Computed values

* changchengite (IrBiS): DD-r2SCANH theoretical band gap 1.24 eV